Simulation summary

Calculations on ScInAl2N4 (P2/m, monoclinic) with DFT-PBEsol (remark: doubtful) yield a hole mass (harmonic mean over directions) of 0.538 m_e. In the lab, CuI (F-43m) shows a hole mass of 1.4 m_e (γ). With DFT (LDA), we obtain for zinc-blende cuprous iodide a hole mass (harmonic mean over directions) of 0.383 m_e. Calculations on ordered W0.5Mo0.5S2 (R3m, rhombohedral) (ε_biax = +3% in the (0001) plane) with GFN1-xTB (tight binding) yield a hole mass (harmonic mean over directions) of 0.580 m_e, an energy relative to the unstrained cell of 19.51 meV/atom and a mean in-plane stress, positive in tension of 5.840 GPa. With DFT-PBEsol, we obtain for Y3Sc2InN6 (P2/m) a hole mass (harmonic mean over directions) of 0.374 m_e. Experimentally, unstrained TiO2 (anatase, I41/amd) has a hole mass of 0.8 m_e (298 K). Calculations on titania(B) (C2/m, monoclinic) (-0.75% axial strain in the [010] direction) with vdW-DF-cx (remark: doubtful) yield a hole mass (harmonic mean over directions) of 3.876 m_e. With PBEsol+U, we obtain for cubic barium titanium oxide (-2% axial strain in the [001] direction) (remark: doubtful) a hole mass (harmonic mean over directions) of 1.047 m_e. With revTPSS, we obtain for BiSc2AlO6 (R3) (on the lattice of BiFe2AlO6) a hole mass (harmonic mean over directions) of 3.334 m_e. Calculations on a free-standing 2D crystal of SnS (tin(II) sulfide) with DFT-PBEsol yield a hole mass (harmonic mean over directions) of 0.147 m_e. With DFT-PBE, we obtain for wurtzite Si0.5Ge0.5 (P63mc, hexagonal) a hole mass (harmonic mean over directions) of 0.155 m_e. Calculations on GaAl2PAs2 (Imm2, orthorhombic) (in the InAl2PAs2 lattice) with TPSS yield a hole mass (harmonic mean over directions) of 0.199 m_e. Calculations on GaBP2 (P-4m2, tetragonal) with PBE+D3(BJ) (remark: doubtful: the gap is so narrow that the bands may be inverted) yield a hole mass (harmonic mean over directions) of 0.241 m_e. Calculations on m-hafnium dioxide (under an applied pressure of 3 GPa) with WC (remark: doubtful) yield a hole mass (harmonic mean over directions) of 2.857 m_e. Calculations on HfSi5N8 (Pm) (on the lattice of GeSi5N8) with GFN1-xTB (tight binding) yield a hole mass (harmonic mean over directions) of 2.472 m_e. With DFT-r2SCAN, we obtain for ordered Mg0.5Zn0.5O (P3m1, trigonal) (ε_biax = -2% in the (10-10) plane) a hole mass (harmonic mean over directions) of 1.274 m_e, an energy relative to the unstrained cell of 8.894 meV/atom and a mean in-plane stress, positive in tension of -7.756 GPa. With WC, we obtain for MgCdGa4O8 (F-43m, cubic) (remark: doubtful) a hole mass (harmonic mean over directions) of 3.468 m_e. With DFT (LDA), we obtain for Ga4TeSeS2 (Pm, monoclinic) a hole mass (harmonic mean over directions) of 0.511 m_e, a shear modulus (Hill average) of 10.52 GPa, a Young's modulus (Hill average) of 27.97 GPa, a Poisson's ratio (Hill average) of 0.330 and a longitudinal speed of sound in a polycrystal of 2.987 km/s. Calculations on Sr2HfTiO6 (P4/mmm) (at 6 GPa) with DFT-r2SCAN (remark: doubtful) yield a hole mass (harmonic mean over directions) of 1.221 m_e. Calculations on MgZn2S3 (Cc, monoclinic) with DFT-PBEsol yield a hole mass (harmonic mean over directions) of 0.426 m_e. With DFT-PBE, we obtain for fluorite cadmium(II) fluoride (under an applied pressure of 8 GPa) a hole mass (harmonic mean over directions) of 2.890 m_e. Calculations on BiSbSTe2 (R3m, rhombohedral) with PBE+D3(BJ) yield a hole mass (harmonic mean over directions) of 0.168 m_e. With DFT-PBE, we obtain for BaAl2HfO6 (P4/mmm) a hole mass (harmonic mean over directions) of 2.071 m_e. With DFT (LDA), we obtain for WMoS3Se (P3m1, trigonal) a hole mass (harmonic mean over directions) of 0.815 m_e. With DFT-PBEsol, we obtain for YScIn2Al2N6 (P3m1, trigonal) (-0.5% axial strain in the [0001] direction) a hole mass (harmonic mean over directions) of 0.685 m_e, an energy relative to the unstrained cell of 0.351 meV/atom and a uniaxial stress, positive in tension of -1.841 GPa. Calculations on HgZn4Se4Te (Imm2, orthorhombic) with DFT-r2SCAN yield a hole mass (harmonic mean over directions) of 0.213 m_e. Calculations on CTi2O6 (C2, monoclinic) with revPBE yield a hole mass (harmonic mean over directions) of 3.506 m_e. With SCAN, we obtain for In2Ga2SSe3 (P3m1) a hole mass (harmonic mean over directions) of 0.338 m_e. Calculations on KSc2AgO4 (C2/m, monoclinic) with DFT-PBEsol (remark: doubtful) yield a hole mass (harmonic mean over directions) of 1.245 m_e. With DFT-PBE, we obtain for YInGa2N4 (Cm, monoclinic) a hole mass (harmonic mean over directions) of 0.593 m_e. With DFT-PBE, we obtain for YSc2In3N6 (Cm) (+1.2% biaxial strain in the (001) plane) (remark: doubtful) a hole mass (harmonic mean over directions) of 0.905 m_e. Calculations on Li2NbBiO6 (R3, rhombohedral) (ε_biax = -1% in the (0001) plane) with DFT-PBE yield a hole mass (harmonic mean over directions) of 1.987 m_e. With rVV10, we obtain for SnGeSb4S8 (R-3m, rhombohedral) (remark: doubtful) a hole mass (harmonic mean over directions) of 0.498 m_e. With DFT (LDA), we obtain for Ge2NCl (Pmn21) a hole mass (harmonic mean over directions) of 0.729 m_e.